DFT results

amorphous InGaZnO4 (cooled at 270 K/ps), Zn atom (bonded to 4 O; 2.78 Å from the defect) at interstitial H (charge +1; as a hydroxyl; nearest metals Ga at 2.3 Å, Zn at 2.5 Å, Zn at 2.6 Å, Ga at 2.6 Å and Zn at 2.8 Å)
functional: r²SCAN
remark: not checked against measurements; a learned potential made the glass; includes a lasting rearrangement of the glass; without the cell's charged background, about 0.2 eV higher per unit of positive charge; with the core hole its sign may differ
initial-state contribution to the Zn 1s binding energy shift from the average over Zn atoms in the defect-free film: -0.54 eV
change in the atom's initial-state Zn 1s binding energy on introducing the defect: 0.18 eV